Relaxed structures from a DFT study of these cases:
- an O vacancy with added H near the interface of Al2O3 on Al0.25Ga0.75N(0001)
- an O vacancy near the interface of Al2O3 on Al0.25Ga0.75N(0001)

They can include metastable forms and reference structures, such as a clean host or a free molecule. Learned potentials proposed many of the starting structures, and made any amorphous part.

A periodic cell (Al71Ga56H5N75O78, charge +3), relaxed in r2SCAN:
285
Lattice="11.4785 0 0 -0.4415 11.47 0 -0.3357 -0.4538 23.5157" pbc="T T T"
N 3.486 0.884 0.022
N 5.571 3.178 0.045
N 2.523 4.004 0.134
N 10.939 4.795 0.136
N 7.831 5.494 0.075
N 0.799 10.086 0.068
N 0.349 1.681 0.206
N 8.714 2.397 0.162
N 4.703 6.291 0.218
N 6.909 8.589 0.193
N 6.529 0.16 0.328
N 1.725 7.081 0.29
N 10.028 7.843 0.34
N 3.936 9.322 0.267
N 9.109 10.919 0.347
Al 5.169 1.455 0.733
Ga 2.174 2.179 0.726
Ga 7.342 3.719 0.696
Ga 10.467 3.001 0.759
Ga 4.316 4.463 0.778
Ga 1.212 5.255 0.816
Ga 9.557 6 0.823
Ga 6.531 6.763 0.793
Ga 2.557 10.623 0.769
Ga 10.953 11.337 0.815
Al 8.275 0.717 0.891
Al 3.474 7.57 0.862
Ga 0.344 8.351 0.861
Ga 8.654 9.091 0.912
Al 5.656 9.834 0.87
N 5.162 1.389 2.681
N 2.143 2.166 2.706
N 10.505 2.966 2.716
N 7.388 3.726 2.704
N 4.306 4.489 2.742
N 2.542 10.666 2.733
N 8.23 0.68 2.775
N 1.229 5.304 2.769
N 9.598 6.014 2.783
N 6.511 6.799 2.757
N 3.387 7.558 2.752
N 0.381 8.306 2.807
N 8.71 9.09 2.833
N 5.65 9.888 2.762
N 10.939 11.368 2.762
Al 6.492 0.181 3.344
Al 3.433 0.93 3.336
Ga 5.627 3.187 3.316
Ga 2.534 3.972 3.337
Ga 0.357 1.694 3.352
Ga 8.727 2.472 3.352
Ga 10.941 4.744 3.374
Ga 7.819 5.502 3.365
Ga 4.741 6.282 3.358
Al 1.669 7.044 3.378
Ga 10.056 7.811 3.386
Ga 6.94 8.579 3.415
Ga 3.859 9.365 3.352
Ga 0.798 10.114 3.4
Ga 9.154 10.89 3.396
N 6.512 0.172 5.257
N 3.396 0.894 5.263
N 0.304 1.716 5.32
N 8.777 2.471 5.326
N 5.634 3.204 5.286
N 2.53 3.973 5.3
N 10.922 4.705 5.344
N 7.8 5.546 5.341
N 4.785 6.313 5.336
N 1.653 7.036 5.284
N 3.834 9.39 5.318
N 10.022 7.846 5.353
N 6.98 8.562 5.388
N 0.815 10.127 5.357
N 9.161 10.835 5.364
Ga 8.276 0.675 5.918
Ga 5.164 1.42 5.894
Ga 2.089 2.187 5.932
Al 10.503 2.957 5.933
Ga 7.403 3.721 5.89
Ga 4.305 4.494 5.865
Ga 1.216 5.253 5.939
Ga 9.611 6.027 5.896
Al 6.518 6.811 5.912
Ga 3.412 7.587 5.903
Ga 0.339 8.329 5.93
Al 8.724 9.09 5.941
Ga 5.624 9.867 5.917
Al 2.54 10.633 5.924
Ga 11.378 -0.084 5.958
N 4.256 4.476 7.823
N 6.518 6.816 7.846
N 2.558 10.605 7.836
N -0.076 -0.054 7.938
N 8.274 0.704 7.899
N 5.153 1.431 7.864
N 2.052 2.223 7.925
N 10.502 2.91 7.856
N 7.426 3.688 7.869
N 1.251 5.227 7.936
N 9.631 6.016 7.858
N 3.417 7.632 7.875
N 0.34 8.317 7.895
N 8.736 9.107 7.878
N 5.585 9.872 7.901
Ga 4.702 6.277 8.344
Al 8.758 2.447 8.419
Ga 5.609 3.221 8.405
Ga 7.862 5.505 8.365
Ga 6.953 8.639 8.438
Ga 6.496 0.193 8.508
Ga 3.382 0.92 8.501
Al 0.329 1.69 8.526
Al 2.558 3.959 8.468
Ga 10.917 4.717 8.487
Ga 1.667 7.053 8.498
Ga 10.061 7.796 8.49
Al 3.845 9.385 8.472
Ga 0.797 10.097 8.527
Ga 9.183 10.907 8.518
N 8.785 2.49 10.314
N 4.727 6.252 10.297
N 5.604 3.256 10.376
N 2.649 3.974 10.391
N 7.824 5.53 10.359
N 3.854 9.426 10.381
N 6.46 0.192 10.498
N 3.359 0.89 10.486
N 0.298 1.691 10.483
N 10.873 4.712 10.491
N 1.704 7.034 10.496
N 10.059 7.767 10.457
N 6.919 8.652 10.546
N 0.828 10.048 10.505
N 9.173 10.922 10.513
Ga 6.48 6.815 10.614
Ga 7.403 3.707 10.761
Ga 1.244 5.205 10.902
Ga 3.497 7.617 10.94
Ga 8.252 0.745 11.05
Ga 5.105 1.499 11.02
Al 10.466 2.937 11.034
Al 4.369 4.537 10.97
Ga 8.779 9.12 11.012
Ga 2.076 2.228 11.059
Ga 9.54 6.022 11.099
Ga 0.351 8.258 11.142
Al 5.554 9.922 11.065
Al 2.532 10.603 11.104
Ga -0.055 -0.152 11.177
H 8.129 1.173 12.568
O 7.456 3.746 12.747
O 4.784 4.79 12.733
O 1.209 4.998 12.732
O 4.11 7.509 12.708
O 9.199 8.985 12.819
O 5.303 9.951 12.816
O 4.758 2.052 12.85
O 10.413 2.939 12.859
H 7.761 4.699 12.905
O 2.57 10.768 12.893
O 1.871 2.417 12.985
O 8.714 6.092 12.993
O -0.215 10.801 12.992
O 0.251 7.873 13.059
Al 5.627 3.417 13.67
Al 0.508 3.578 13.667
Al 8.477 7.707 13.697
Al 8.815 2.728 13.765
Al 4.03 6.067 13.753
Al 0.829 6.36 13.823
Al 5.18 8.448 13.858
Al 10.734 9.284 13.93
Al 4.078 10.842 13.908
Al 3.311 2.188 13.985
Al 1.621 -0.27 14.176
O -0.42 5.257 14.499
O 7.03 8.462 14.522
O 2.472 6.248 14.593
O 8.747 1.182 14.652
O 5.576 0.417 14.844
O 4.157 3.557 14.845
O 5.19 6.825 14.816
O 3.171 0.657 14.932
Al 9.303 5.605 14.906
O 6.748 2.852 14.96
O 9.671 7.495 14.998
O 4.178 9.391 14.972
O 0.499 0.801 15.099
O 9.024 3.858 15.057
O 0.767 9.667 15.092
O 9.514 10.147 15.115
Al 10.241 0.404 15.306
Al 7.094 1.034 15.435
O 0.914 3.361 15.392
O 7.5 5.748 15.531
Al 8.012 9.528 15.802
Al 6.539 7.169 16.003
Al 7.471 4.039 16.207
Al -0.083 4.725 16.302
Al 4.592 0.787 16.402
Al 2.366 6.399 16.381
O 7.232 10.94 16.402
Al 0.591 1.945 16.586
Al 4.305 3.875 16.608
O 0.699 6.244 16.626
O 2.511 8.129 16.731
Al 4.017 9.073 16.691
O 10.353 1.279 16.796
O 9.756 5.642 16.784
O 7.978 8.104 16.848
Al 0.978 9.123 16.763
Al 9.689 7.434 16.938
O 6.243 1.382 17.03
O 3.824 2.261 17.126
O 5.911 4.374 17.208
O 3.224 5.137 17.244
O 5.324 7.915 17.18
O 10.788 8.799 17.277
O 3.994 10.726 17.349
O -0.171 3.424 17.54
O 8.49 3.673 17.666
Al 7.187 0.274 17.948
O 1.544 1.334 18.01
Al 9.631 2.375 17.96
O 1.554 9.819 18.34
O 8.519 1.091 18.636
Al 9.066 5.218 18.567
Al 3.26 2.233 18.828
O 9.709 7.087 18.807
Al 5.08 7.57 18.934
Al 10.289 9.249 18.964
Al 1.534 -0.078 19.118
Al 5.877 4.527 19.065
O 5.92 10.721 19.117
O 2.106 3.61 19.191
O 3.748 8.742 19.171
O 8.677 10.005 19.167
O -0.628 10.945 19.18
Al 2.908 5.236 19.257
O 4.636 5.907 19.254
O 1.651 6.564 19.279
Al 4.109 10.593 19.277
Al 0.283 3.385 19.352
O 3.4 0.529 19.498
O 10.57 2.077 19.484
O 4.778 3.175 19.52
O 10.642 4.851 19.465
Al 1.935 8.37 19.497
Al 9.86 0.407 19.588
O 7.515 5.112 19.559
Al -0.21 6.578 19.704
Al 7.12 9.604 19.744
O 6.501 8.012 19.789
O 0.101 8.423 19.928
O 1.58 -0.355 21.024
O 6.704 1.995 21.215
O 0.542 3.553 21.22
O 3.024 5.062 21.169
O 3.976 10.511 21.198
O 9.285 0.522 21.297
O 2.047 8.574 21.313
O 3.388 2.214 21.434
Al 5.215 2.845 21.434
O 5.773 4.679 21.405
O 8.926 3.767 21.473
Al 7.576 5.041 21.523
O 10.791 6.285 21.454
O 7.242 9.664 21.506
Al 3.171 0.379 21.566
O 8.006 6.836 21.601
O 4.809 7.554 21.575
O 10.018 9.194 21.62
Al 0.469 9.511 21.638
Al 10.579 4.462 21.749
Al 8.319 2.036 21.783
Al 2.23 3.57 21.773
Al 6.614 7.985 21.765
Al 4.454 5.812 21.872
Al 3.654 8.908 21.926
Al 9.61 7.459 22.032
Al 8.747 10.393 22.048
H 0.006 1.202 22.7
H 6.226 -0.314 22.817
H 1.358 6.648 22.785

A periodic cell (Al71Ga56H5N75O78, charge +3), relaxed in r2SCAN:
285
Lattice="11.4785 0 0 -0.4415 11.47 0 -0.3357 -0.4538 23.5157" pbc="T T T"
N 3.484 0.887 0.021
N 5.572 3.179 0.057
N 2.522 4.006 0.133
N 10.936 4.798 0.134
N 7.83 5.495 0.085
N 0.797 10.087 0.067
N 0.348 1.681 0.202
N 8.711 2.399 0.166
N 4.704 6.293 0.219
N 6.909 8.588 0.201
N 6.527 0.159 0.327
N 1.725 7.081 0.289
N 10.027 7.842 0.35
N 3.936 9.325 0.266
N 9.107 10.92 0.346
Al 5.167 1.455 0.728
Ga 2.173 2.18 0.719
Ga 7.34 3.72 0.697
Ga 10.467 3.002 0.752
Ga 4.314 4.464 0.774
Ga 1.21 5.255 0.81
Ga 9.554 5.998 0.825
Ga 6.53 6.761 0.796
Ga 2.556 10.624 0.762
Ga 10.952 11.337 0.809
Al 8.273 0.716 0.887
Al 3.474 7.571 0.857
Ga 0.345 8.352 0.856
Ga 8.653 9.093 0.912
Al 5.654 9.833 0.868
N 5.159 1.382 2.679
N 2.141 2.161 2.701
N 10.505 2.96 2.712
N 7.388 3.723 2.719
N 4.302 4.485 2.744
N 2.54 10.66 2.728
N 8.228 0.674 2.771
N 1.225 5.298 2.766
N 9.592 6.006 2.797
N 6.51 6.79 2.771
N 3.385 7.552 2.751
N 0.38 8.3 2.803
N 8.707 9.084 2.837
N 5.649 9.882 2.761
N 10.938 11.362 2.758
Al 6.49 0.174 3.338
Al 3.429 0.923 3.33
Ga 0.357 1.688 3.346
Ga 8.73 2.461 3.344
Ga 5.62 3.178 3.305
Ga 2.529 3.965 3.331
Ga 3.855 9.361 3.345
Ga 10.942 4.733 3.371
Ga 7.815 5.495 3.374
Ga 4.735 6.276 3.357
Al 1.666 7.036 3.373
Ga 10.059 7.806 3.377
Ga 6.937 8.575 3.413
Ga 0.798 10.108 3.393
Ga 9.154 10.885 3.39
N 6.51 0.161 5.249
N 3.39 0.881 5.256
N 0.302 1.706 5.315
N 8.78 2.451 5.321
N 5.625 3.187 5.279
N 2.524 3.959 5.294
N 10.923 4.688 5.348
N 4.778 6.302 5.344
N 1.647 7.021 5.28
N 10.025 7.831 5.348
N 3.831 9.379 5.31
N 0.816 10.113 5.349
N 7.794 5.531 5.399
N 6.975 8.55 5.392
N 9.163 10.82 5.357
Ga 11.382 -0.095 5.949
Ga 8.275 0.654 5.916
Ga 5.156 1.4 5.89
Ga 2.085 2.173 5.932
Al 10.501 2.939 5.94
Ga 7.393 3.668 5.865
Ga 4.296 4.474 5.857
Ga 1.218 5.239 5.942
Ga 9.637 6.02 5.881
Al 6.496 6.814 5.905
Ga 3.4 7.582 5.896
Ga 0.341 8.32 5.929
Al 8.726 9.075 5.929
Ga 5.615 9.861 5.913
Al 2.537 10.621 5.92
N 4.247 4.448 7.809
N 2.558 10.587 7.83
N -0.064 -0.069 7.918
N 8.274 0.677 7.886
N 5.149 1.41 7.851
N 2.049 2.205 7.921
N 10.495 2.889 7.863
N 7.421 3.645 7.879
N 1.244 5.21 7.938
N 9.628 5.993 7.884
N 6.511 6.796 7.905
N 3.405 7.62 7.863
N 0.334 8.298 7.891
N 8.743 9.078 7.854
N 5.58 9.857 7.891
Ga 7.849 5.459 8.1
Ga 4.651 6.245 8.335
Ga 5.59 3.192 8.416
Ga 6.967 8.666 8.438
Ga 6.494 0.182 8.513
Ga 3.379 0.901 8.504
Al 0.331 1.668 8.532
Al 8.763 2.402 8.45
Al 2.551 3.936 8.475
Ga 10.92 4.685 8.51
Ga 1.659 7.038 8.506
Ga 10.061 7.785 8.503
Al 3.841 9.369 8.474
Ga 0.8 10.08 8.528
Ga 9.199 10.881 8.491
N 8.794 2.41 10.335
N 4.694 6.225 10.27
N 5.582 3.218 10.354
N 2.65 3.954 10.393
N 3.855 9.403 10.38
N 9.216 10.855 10.439
N 6.46 0.175 10.486
N 3.351 0.867 10.479
N 0.3 1.668 10.484
N 10.877 4.681 10.501
Ga 6.434 6.832 10.493
N 1.702 7.016 10.496
N 10.071 7.735 10.46
N 6.927 8.648 10.513
N 0.84 10.025 10.5
N 7.748 5.476 10.792
Ga 7.374 3.534 10.888
Ga 1.257 5.185 10.913
Ga 5.095 1.47 11.037
Al 4.379 4.51 10.976
Ga 3.492 7.599 10.955
Ga 8.796 9.094 11.008
Ga 8.287 0.632 11.082
Ga 2.075 2.207 11.073
Al 10.462 2.9 11.054
Al 5.554 9.913 11.062
Al 2.535 10.587 11.113
Ga -0.051 -0.179 11.168
Ga 9.626 6.015 11.185
Ga 0.363 8.25 11.158
H 7.626 5.516 11.827
H 8.338 0.642 12.613
O 7.35 3.297 12.74
O 4.844 4.768 12.709
O 1.207 5.008 12.738
O 4.142 7.473 12.702
O 9.217 9.023 12.811
O 5.299 9.949 12.807
O 4.717 2.019 12.854
O 10.403 2.958 12.868
O 2.578 10.772 12.897
O 1.857 2.426 12.987
O 8.859 6.174 13.043
O -0.196 10.805 12.982
O 0.273 7.882 13.066
Al 5.713 3.352 13.63
Al 0.497 3.591 13.676
Al 8.511 7.763 13.725
Al 8.775 2.807 13.754
Al 4.081 6.018 13.763
Al 0.853 6.371 13.842
Al 5.176 8.449 13.855
Al 4.091 10.871 13.905
Al 3.302 2.227 13.995
Al 10.746 9.306 13.951
Al 1.623 -0.242 14.179
O -0.407 5.271 14.509
O 7.042 8.495 14.529
O 8.708 1.252 14.632
O 2.507 6.25 14.584
O 4.148 3.613 14.814
O 5.205 6.842 14.826
O 5.582 0.441 14.858
O 3.164 0.682 14.935
Al 9.312 5.638 14.88
O 9.711 7.569 15.025
O 4.184 9.411 14.963
O 0.48 0.83 15.081
O 6.677 2.905 15.092
O 9.003 3.904 15.062
O 0.771 9.695 15.102
O 9.508 10.201 15.1
Al 10.209 0.465 15.274
O 0.92 3.379 15.397
Al 7.081 1.099 15.469
O 7.53 5.814 15.553
Al 8.018 9.578 15.806
Al 6.553 7.214 16.009
Al 7.471 4.102 16.218
Al -0.078 4.755 16.306
Al 4.584 0.803 16.408
Al 2.392 6.415 16.369
O 7.25 10.991 16.412
Al 0.584 1.965 16.577
Al 4.33 3.904 16.582
O 0.723 6.271 16.603
O 2.522 8.146 16.73
Al 4.022 9.094 16.679
O 10.336 1.321 16.779
O 9.775 5.677 16.792
Al 0.986 9.137 16.767
Al 9.691 7.469 16.938
O 7.986 8.16 16.862
O 6.212 1.378 17.077
O 3.824 2.296 17.11
O 5.912 4.439 17.228
O 3.237 5.155 17.249
O 5.328 7.946 17.187
O 10.798 8.823 17.291
O 3.981 10.736 17.351
O -0.166 3.452 17.545
O 8.492 3.709 17.675
Al 7.189 0.288 17.966
O 1.545 1.346 17.996
Al 9.625 2.403 17.962
O 1.559 9.831 18.349
O 8.518 1.116 18.649
Al 9.069 5.246 18.569
Al 3.261 2.253 18.808
O 9.71 7.113 18.82
Al 5.08 7.587 18.935
Al 10.291 9.268 18.971
Al 1.536 -0.061 19.113
Al 5.874 4.553 19.067
O 5.919 10.721 19.122
O 2.107 3.622 19.196
Al 2.907 5.252 19.248
O 3.749 8.754 19.191
O 8.68 10.026 19.188
O -0.626 10.965 19.182
Al 0.284 3.403 19.35
O 4.631 5.93 19.276
O 1.645 6.579 19.281
Al 4.106 10.606 19.272
O 3.4 0.551 19.495
O 10.574 2.095 19.481
O 4.779 3.192 19.523
O 10.638 4.868 19.482
Al 1.938 8.383 19.501
Al 9.862 0.427 19.59
O 7.516 5.131 19.572
Al -0.21 6.598 19.713
Al 7.121 9.608 19.747
O 6.504 8.016 19.795
O 0.103 8.445 19.941
O 1.581 -0.345 21.024
O 6.701 1.997 21.222
O 0.542 3.561 21.223
O 3.019 5.075 21.172
O 3.975 10.526 21.199
O 9.289 0.535 21.303
O 2.049 8.58 21.32
O 3.394 2.225 21.444
Al 5.212 2.854 21.418
O 5.773 4.685 21.414
O 8.922 3.773 21.479
Al 7.575 5.048 21.518
O 10.796 6.299 21.465
O 7.237 9.67 21.512
Al 3.172 0.391 21.561
O 8.006 6.841 21.614
O 4.812 7.565 21.587
O 10.015 9.2 21.63
Al 0.47 9.518 21.633
Al 10.578 4.473 21.739
Al 8.316 2.043 21.783
Al 2.231 3.579 21.767
Al 6.614 7.99 21.767
Al 4.452 5.821 21.867
Al 3.657 8.919 21.921
Al 9.61 7.467 22.038
Al 8.745 10.4 22.044
H 0.004 1.202 22.695
H 6.223 -0.315 22.816
H 1.359 6.648 22.783

A periodic cell (Al71Ga56H5N75O78, charge +3), relaxed in r2SCAN:
285
Lattice="11.4785 0 0 -0.4415 11.47 0 -0.3357 -0.4538 23.5157" pbc="T T T"
N 3.489 0.884 0.02
N 5.574 3.179 0.042
N 2.523 4.003 0.135
N 10.942 4.795 0.133
N 7.832 5.494 0.068
N 0.801 10.087 0.06
N 0.352 1.68 0.202
N 8.715 2.397 0.157
N 4.706 6.292 0.204
N 6.911 8.59 0.19
N 6.531 0.159 0.324
N 1.729 7.08 0.287
N 10.032 7.843 0.336
N 3.938 9.326 0.262
N 9.11 10.918 0.341
Al 5.172 1.456 0.731
Ga 2.177 2.178 0.727
Ga 7.344 3.718 0.694
Ga 10.469 2.999 0.753
Ga 4.319 4.464 0.773
Ga 1.214 5.255 0.818
Ga 9.559 5.999 0.819
Ga 6.532 6.762 0.788
Ga 2.559 10.624 0.767
Ga 10.954 11.335 0.81
Al 8.277 0.716 0.889
Al 3.479 7.569 0.856
Ga 0.348 8.35 0.855
Ga 8.657 9.09 0.909
Al 5.659 9.833 0.869
N 5.169 1.384 2.68
N 2.151 2.16 2.705
N 10.512 2.959 2.71
N 7.394 3.72 2.7
N 4.314 4.485 2.738
N 3.396 7.552 2.749
N 2.55 10.66 2.732
N 8.236 0.673 2.771
N 1.236 5.297 2.77
N 9.603 6.006 2.777
N 6.517 6.791 2.752
N 0.389 8.299 2.801
N 8.716 9.082 2.83
N 5.656 9.882 2.761
N 10.946 11.361 2.757
Al 6.499 0.173 3.343
Al 3.441 0.924 3.336
Ga 0.364 1.689 3.349
Ga 8.734 2.464 3.35
Ga 5.634 3.182 3.317
Ga 2.544 3.966 3.338
Ga 10.946 4.736 3.372
Ga 7.825 5.494 3.364
Ga 4.749 6.275 3.36
Al 1.677 7.037 3.377
Ga 10.064 7.8 3.38
Ga 6.946 8.57 3.414
Ga 3.867 9.358 3.353
Ga 0.806 10.107 3.395
Ga 9.161 10.882 3.393
N 6.521 0.158 5.255
N 3.409 0.883 5.263
N 0.318 1.708 5.317
N 8.789 2.455 5.319
N 5.645 3.193 5.288
N 2.546 3.962 5.301
N 10.932 4.69 5.341
N 7.811 5.53 5.338
N 4.798 6.301 5.341
N 1.665 7.023 5.285
N 10.033 7.827 5.345
N 3.846 9.376 5.321
N 6.989 8.545 5.387
N 0.83 10.113 5.35
N 9.173 10.82 5.36
Ga -0.085 -0.094 5.946
Ga 8.286 0.661 5.916
Ga 5.178 1.408 5.899
Ga 2.103 2.176 5.933
Al 10.511 2.943 5.935
Ga 7.418 3.704 5.894
Ga 4.319 4.482 5.875
Ga 1.225 5.236 5.935
Ga 9.62 6.01 5.899
Al 6.533 6.792 5.918
Ga 3.425 7.573 5.905
Ga 0.347 8.317 5.922
Al 8.736 9.071 5.931
Ga 5.638 9.854 5.92
Al 2.553 10.622 5.923
N 4.277 4.466 7.838
N 2.576 10.594 7.838
N -0.049 -0.068 7.918
N 8.287 0.676 7.891
N 5.172 1.414 7.869
N 2.073 2.211 7.928
N 10.512 2.89 7.859
N 7.448 3.658 7.864
N 1.261 5.204 7.931
N 9.642 5.99 7.86
N 6.541 6.786 7.858
N 3.429 7.614 7.888
N 0.347 8.302 7.886
N 8.751 9.073 7.861
N 5.603 9.851 7.909
Al 8.77 2.413 8.439
Ga 5.638 3.203 8.419
Ga 7.883 5.46 8.392
Ga 4.727 6.266 8.352
Ga 6.974 8.613 8.436
Ga 6.514 0.177 8.521
Ga 3.402 0.909 8.506
Al 0.347 1.674 8.519
Al 2.576 3.948 8.475
Ga 10.927 4.695 8.497
Ga 1.663 7.029 8.476
Ga 10.071 7.767 8.49
Al 3.86 9.373 8.466
Ga 0.813 10.08 8.518
Ga 9.209 10.877 8.482
N 8.807 2.424 10.329
N 4.753 6.265 10.333
N 5.624 3.241 10.373
N 2.669 3.972 10.402
N 7.846 5.469 10.381
N 3.866 9.401 10.389
N 9.229 10.864 10.436
N 6.471 0.165 10.519
N 3.38 0.879 10.5
N 0.326 1.674 10.475
N 10.888 4.686 10.502
N 1.691 7.01 10.474
N 10.075 7.726 10.457
N 6.948 8.619 10.548
N 0.856 10.026 10.498
Ga 6.535 6.774 10.629
Ga 7.436 3.645 10.868
Ga 1.249 5.184 10.914
Ga 3.472 7.586 10.851
Ga 5.126 1.497 11.036
Al 10.481 2.905 11.025
Al 4.402 4.526 10.967
Ga 8.816 9.098 10.992
Ga -0.037 -0.168 11.143
Ga 8.308 0.659 11.068
Ga 2.094 2.221 11.062
Ga 0.352 8.244 11.128
Al 5.581 9.883 11.053
Al 2.547 10.597 11.109
Ga 9.544 5.99 11.151
H 8.386 0.68 12.603
O 7.423 3.321 12.716
O 4.892 4.809 12.694
O 1.234 5.017 12.758
O 3.788 7.464 12.813
O 9.242 9.033 12.807
O 5.292 9.809 12.806
O 4.729 2.11 12.885
O 10.441 2.945 12.853
O 2.604 10.753 12.911
O 1.873 2.446 12.987
O 8.808 6.168 12.986
O -0.171 10.837 12.966
O 0.315 7.906 13.074
H 3.022 7.883 13.246
Al 5.816 3.403 13.53
Al 8.831 2.785 13.71
Al 0.508 3.583 13.67
Al 8.522 7.753 13.685
Al 0.799 6.362 13.846
Al 5.209 8.377 13.918
Al 10.763 9.349 13.919
Al 4.117 10.786 13.885
Al 3.315 2.316 14.004
Al 4 5.696 13.993
Al 1.625 -0.18 14.174
O 11.03 5.265 14.505
O 7.033 8.45 14.526
O 8.684 1.257 14.633
O 2.422 6.266 14.671
O 5.571 0.386 14.817
O 4.018 3.893 14.805
Al 9.254 5.613 14.844
O 5.187 6.772 14.767
O 3.147 0.774 14.94
O 8.967 3.87 15.041
O 9.681 7.528 15.011
O 4.157 9.339 14.966
O 0.445 0.859 15.06
O 6.564 2.915 15.08
O 0.78 9.75 15.097
O 9.506 10.191 15.087
Al 10.183 0.456 15.278
Al 7.052 1.085 15.434
O 0.903 3.393 15.399
O 7.488 5.769 15.516
Al 8.026 9.546 15.808
Al 6.55 7.169 16.011
Al 7.438 4.076 16.21
Al -0.145 4.736 16.305
Al 4.554 0.804 16.37
O 7.241 10.966 16.383
Al 2.28 6.424 16.456
Al 0.56 1.965 16.569
Al 4.31 3.964 16.612
O 0.619 6.25 16.695
O 2.455 8.158 16.741
Al 3.982 9.07 16.71
O 10.32 1.289 16.788
O 9.703 5.644 16.777
Al 0.955 9.2 16.769
Al 9.702 7.439 16.923
O 7.975 8.122 16.853
O 6.195 1.356 17.035
O 3.825 2.332 17.059
O 5.898 4.469 17.241
O 5.299 7.9 17.156
O 3.206 5.192 17.285
O 10.774 8.837 17.267
O 3.955 10.739 17.314
O -0.208 3.428 17.532
O 8.456 3.678 17.665
Al 7.178 0.272 17.934
O 1.543 1.347 17.971
Al 9.602 2.384 17.958
O 1.548 9.857 18.349
O 8.495 1.099 18.638
Al 9.051 5.229 18.555
Al 3.25 2.26 18.775
O 9.714 7.113 18.797
Al 5.074 7.579 18.926
Al 10.274 9.256 18.962
Al 1.52 -0.045 19.116
Al 5.866 4.555 19.098
O 3.741 8.76 19.126
O 5.901 10.713 19.091
O 2.088 3.619 19.174
O 8.664 10.02 19.165
O -0.638 10.959 19.177
Al 0.264 3.398 19.343
Al 2.898 5.246 19.269
O 4.622 5.931 19.294
O 1.65 6.582 19.28
Al 4.089 10.616 19.253
O 3.394 0.565 19.47
O 10.557 2.083 19.476
O 4.757 3.192 19.502
O 10.631 4.865 19.452
Al 1.928 8.39 19.486
Al 9.844 0.414 19.581
O 7.517 5.129 19.568
Al -0.214 6.59 19.691
Al 7.107 9.613 19.738
O 6.497 8.018 19.776
O 0.1 8.44 19.921
O 1.576 -0.332 21.018
O 6.7 2.004 21.205
O 0.537 3.56 21.212
O 3.011 5.065 21.172
O 3.964 10.525 21.174
O 9.277 0.527 21.293
O 2.05 8.594 21.299
O 3.39 2.223 21.443
Al 5.207 2.847 21.431
O 5.77 4.682 21.387
O 10.791 6.292 21.445
O 8.926 3.771 21.471
Al 7.579 5.048 21.521
O 7.231 9.673 21.499
Al 3.168 0.394 21.565
O 8.004 6.846 21.599
O 4.805 7.572 21.569
O 10.013 9.201 21.611
Al 0.468 9.525 21.628
Al 10.578 4.469 21.748
Al 8.314 2.042 21.778
Al 2.224 3.571 21.775
Al 6.612 7.993 21.763
Al 4.449 5.822 21.854
Al 3.653 8.925 21.923
Al 9.611 7.465 22.027
Al 8.741 10.398 22.042
H 0.012 1.2 22.696
H 6.229 -0.314 22.814
H 1.362 6.642 22.781
